Simulation summary

## tetragonal Fe₄IrPdGe₂ (P4̄m2, #115)
HSE06 results
remark: doubtful: it includes the strain energy of another functional's geometry
formation energy from the elements: -0.18 eV/atom

## La2Al4Si4ON (P4/mmm)
MS1 results
N(E) within ~0.4 eV of EF: 0.440 states/eV per atom

## hexagonal In₃BN₄ (P6̄m2, #187)
HSEsol results
computed VBM–CBM gap: 0.00 eV

## orthorhombic V₆WMn (Cmmm, #65)
PET-OMat-S (machine-learned potential) results
remark: without LO-TO splitting
highest Γ-point phonon frequency: 306 1/cm

## KCuIn2Se4 (I-42m)
MACE-MPA-0 (machine-learned potential) results
single-crystal elastic constant C44: 6.43 GPa
Poisson's ratio (Hill): 0.417
longitudinal acoustic velocity (polycrystalline average): 3.209 km/s
polycrystalline shear wave velocity: 1.208 km/s
Debye characteristic temperature from elastic data: 130.4 K

## monoclinic Ti₃Ta₂N₄ (C2/m, #12), under 4 GPa
rev-vdW-DF2 results
N(E) within ~0.2 eV of EF: 0.425 states/eV per atom

## tetragonal BeAg₂SnS₄ (I4̄2m, #121)
HSE06 results
computed direct gap Eg,dir: 1.492 eV

## Ru5Ni2Si4 (P3m1)
vdW-DF3-opt2 results
N(E) within ~0.4 eV of EF: 0.677 states/eV per atom

## PtI2Br (C2/c), +2% biaxial strain in the (001) plane
MACE-MPA-0 (machine-learned potential) results
strain energy: 0.864 meV atom⁻¹
mean in-plane stress σ∥ (positive = tensile): 0.190 GPa

## anti-CdI2-type dititanium monoxide, [0001] axis strained uniaxially by -0.5%
r²SCAN results
N(E) within ~0.2 eV of EF: 0.317 states/eV per atom
average vF: 4.279 10⁵ m/s
strain energy: 0.490 meV atom⁻¹
uniaxial normal stress (compression negative): -1.602 GPa

## trigonal Cu₆Hf₂TaAs₆ (P3̄1m, #162)
PET-MAD-S 1.6 (machine-learned potential) results
single-crystal elastic constant C44: 38.36 GPa
Poisson's ratio (Hill): 0.327
longitudinal acoustic velocity (polycrystalline average): 4.467 km/s
polycrystalline shear wave velocity: 2.263 km/s
Debye characteristic temperature from elastic data: 296.3 K

## rhombohedral Sb2Te3 (R-3m), +3.38% shear strain between [1-100] and [0001]
SCAN+rVV10 results
strain energy: 2.519 meV atom⁻¹
stress in shear: 0.682 GPa

## cubic NbMnRuGa (F4̄3m, #216), (001) in-plane biaxial strain of -1.5%
PBEsol results
N(E) within ~0.2 eV of EF: 0.857 states/eV per atom
average vF: 2.154 10⁵ m/s
spin polarisation near the Fermi level: -81.05 %
largest on-site spin moment: 0.918 μ_B
magnetocrystalline anisotropy energy (positive for an easy axis): 0.000 meV atom⁻¹
E_MCA/V (easy axis positive): 0.002 MJ/m³

## monoclinic SnReTe₄ (C2/m, #12)
PBEsol results
net magnetization: 0.15 μB/atom

## cubic double perovskite strontium aluminum niobate, (111) in-plane biaxial strain of +2.25%
r²SCAN results
mean atomic volume: 12.2 A^3/atom

## monoclinic CrRu₂Rh₆ (C2/m, #12), (001) in-plane biaxial strain of +2.4%
r²SCAN results
mean atomic volume: 13.9 A^3/atom

## monoclinic CaTaO₂ (C2/m, #12)
TASK results
computed VBM–CBM gap: 0.00 eV

## orthorhombic Li₂HgSiS₂Se₂ (Fmm2, #42)
PET-OMat-S+D3(BJ) (machine-learned potential) results
mean atomic volume: 21.6 A^3/atom

## rock-salt InP (Fm-3m), +1.6% uniaxial strain along [110]
GAM results
N(E) within ~0.2 eV of EF: 0.588 states/eV per atom
average vF: 5.937 10⁵ m/s
strain energy: 1.735 meV atom⁻¹
uniaxial normal stress (compression negative): 1.466 GPa

## tetragonal NbAu₄ (I4/m, #87)
PET-OMat-S (machine-learned potential) results
lowest zone-center optical phonon frequency (negative if imaginary): 69.23 1/cm

## tetragonal AuInSb (I4mm, #107)
MACE-MPA-0 (machine-learned potential) results
mean atomic volume: 24.1 A^3/atom

## monoclinic HfTiSe₃Te (Cm, #8)
HSE06 results
remark: doubtful: it includes the strain energy of another functional's geometry
formation energy from the elements: -1.28 eV/atom

## triclinic C₁₀H₁₄O₄Pt (P1̄, #2)
r2SCAN+rVV10 results
computed VBM–CBM gap: 2.58 eV

## rhombohedral Cd₄HgSe₂Te₃ (R3m, #160), under 4 GPa
GAM results
mean atomic volume: 32.4 A^3/atom

## triclinic C₁₈H₁₅ClF₃NO (P1, #1)
TASK results
computed direct gap Eg,dir: 4.345 eV

## hexagonal UFe₃B₂ (P6/mmm, #191), (0001) in-plane biaxial strain of +3%
r²SCAN results
remark: without LO-TO splitting
highest Γ-point phonon frequency: 662 1/cm

## Mn2Co5Pt (P4mm), +2% biaxial strain in the (110) plane
PBEsol results
a-axis lattice constant: 2.731 Å
c-axis length: 12.76 Å
ρ_calc: 10.47 g/cm3
average nearest-neighbor distance: 2.433 Å
distance from manganese to the closest atom in its first coordination shell: 2.421 Å
distance from manganese to the furthest atom in its first coordination sphere: 3.064 Å

## CaRhPdGe2 (I-4m2)
PET-OMat-S (machine-learned potential) results
single-crystal elastic constant C44: 40.59 GPa
Poisson's ratio (Hill): 0.338
longitudinal acoustic velocity (polycrystalline average): 4.333 km/s
polycrystalline shear wave velocity: 2.143 km/s
Debye characteristic temperature from elastic data: 269.8 K

## triclinic V₂AgO₆ (P1̄, #2)
PBEsol results
distance from oxygen to the furthest atom in its first coordination sphere: 1.983 Å

## tetragonal TiFe₂Sn (P4/mmm, #123), in the TiFe₂Al lattice
rVV10 results
computed VBM–CBM gap: 0.00 eV

## rhombohedral Ti₂Al₃Co₃ (R3̄m, #166)
r²SCAN results
single-crystal elastic constant C44: 85.06 GPa
Poisson's ratio (Hill): 0.246
longitudinal acoustic velocity (polycrystalline average): 7.178 km/s
polycrystalline shear wave velocity: 4.163 km/s
Debye characteristic temperature from elastic data: 583.0 K

## Fe2NiAlC (P4/mmm)
LDA results
computed VBM–CBM gap: 0.00 eV